Computed values

compound & space group & case & method & remark & nitrogen adsorption energy ΔE_ads per adatom (referenced to ½ N₂, negative if favorable, without zero-point correction) [eV] \\
\hline
NbP & I4₁md & freestanding 0.67 nm thick membrane with (100) surface orientation, made, 4 atomic layers, with 2.6 N atoms/nm² adsorbed in an ordered layer on the top face & DFT (r2SCAN) & not checked against measurements; magnetic here, unlike the bulk, perhaps spuriously & -1.59 \\